First-principles data

* Mg3In4Al (#139): r2SCAN Vzz at the In nucleus -3.92 ×10²¹ V/m², electric field gradient asymmetry η at the indium nucleus 0.50, magnitude of CQ(In) 73.2 MHz, highest pure quadrupole resonance frequency of indium 11.9 MHz, Vzz at the Al nucleus 0.34 ×10²¹ V/m², electric field gradient asymmetry η at the aluminum nucleus 0.00
* CoIn2IO8 (#65): r2SCAN Vzz at the Co nucleus -3.23 ×10²¹ V/m², electric field gradient asymmetry η at the cobalt nucleus 0.10, magnitude of CQ(Co) 32.8 MHz, highest pure quadrupole resonance frequency of cobalt 7.03 MHz, Vzz at the In nucleus 8.07 ×10²¹ V/m², electric field gradient asymmetry η at the indium nucleus 0.41